Calculated properties

crystal & symmetry & system & theory & remark & result \\
\hline
Ag$_3$Pt & - & (11$\bar{2}$0)-oriented film, t$_{film}$ ≈ 8 Å, surface ∥ parent {110}_cubic, outermost Ag → Cu & r2SCAN & doubtful & density of electronic states g(E) within roughly 0.2 eV on either side of the Fermi level 0.367 states/eV per atom \\
Ga$_5$NiIr$_6$ & - & (001)-oriented film, t$_{film}$ ≈ 13 Å, surface ∥ parent {110}_cubic, outermost Ga → In & HSE06 & - & density of electronic states g(E) within roughly 0.2 eV on either side of the Fermi level 0.226 states/eV per atom; spin polarisation in the vicinity of the Fermi level 8.78 %; largest local spin magnetic moment μ$_{spin}$ 1.258 μ_B \\
nickel monotelluride (NiTe) & R3m, #160 & (11$\bar{2}$0)-oriented surface, slab thickness = 5.2 Å & HSE06 & - & density of electronic states g(E) within roughly 0.2 eV on either side of the Fermi level 0.367 states/eV per atom \\
OsNaOCl$_4$ & C2/m, #12 & free-standing 2D crystal, layer count 2 & v2-sregTM & doubtful & density of electronic states g(E) within roughly 0.2 eV on either side of the Fermi level 0.604 states/eV per atom; spin polarisation in the vicinity of the Fermi level -33.80 %; largest local spin magnetic moment μ$_{spin}$ 0.312 μ_B \\
Ti2Pt2In & P4/mbm & (100) surface, 3.7 Å film & vdW-DF-C09 & - & density of electronic states g(E) within roughly 0.2 eV on either side of the Fermi level 1.627 states/eV per atom \\
Ni$_2$PdCo$_3$ & P4/mmm, #123 & - & LDA & - & density of electronic states g(E) within roughly 0.2 eV on either side of the Fermi level 1.289 states/eV per atom; spin polarisation in the vicinity of the Fermi level -75.46 %; largest local spin magnetic moment μ$_{spin}$ 1.689 μ_B \\
(101) Ni$_4$LaSi$_2$ surface & I4/mcm, #140 & slab thickness = 5.1 Å & r2SCAN+rVV10 & - & density of electronic states g(E) within roughly 0.2 eV on either side of the Fermi level 0.725 states/eV per atom \\
Ag$_3$Pt$_2$ & R$\bar{3}$m, #166 & - & optB88-vdW & - & density of electronic states g(E) within roughly 0.2 eV on either side of the Fermi level 0.380 states/eV per atom \\
(001) IrSr$_2$N$_2$ surface & I4/mmm, #139 & slab thickness = 18.6 Å & r2SCAN+SOC & - & density of electronic states g(E) within roughly 0.2 eV on either side of the Fermi level 0.729 states/eV per atom \\
ZrPtGe & Pnma & (010) surface, 7.9 Å film & HSE06 & - & density of electronic states g(E) within roughly 0.2 eV on either side of the Fermi level 0.459 states/eV per atom \\
(10$\bar{1}$1) In$_4$CuPd$_2$ surface & R$\bar{3}$m, #166 & slab thickness = 10.9 Å & vdW-DF3-opt2 & - & density of electronic states g(E) within roughly 0.2 eV on either side of the Fermi level 0.401 states/eV per atom \\
(110) PdNb surface & P4/mmm, #123 & slab thickness = 9.8 Å & r2SCAN & - & density of electronic states g(E) within roughly 0.2 eV on either side of the Fermi level 0.939 states/eV per atom \\